Q: What does DFT-r2SCAN give for spinel ZnCr2S4(110) surface (space group Fd-3m, No. 227) (half a layer of S termination above half a layer of Cr, half a layer of S and ZnCrS2)?
A: The displacement of surface sulfur atoms away from the middle of the slab is 0.03 Å.

Task: estimate the DFT-r2SCAN result for Y2As4O9(010) surface (space group P-1, No. 2) (O termination above Y).
Answer: displacement of surface oxygen atoms away from the middle of the slab -0.23 Å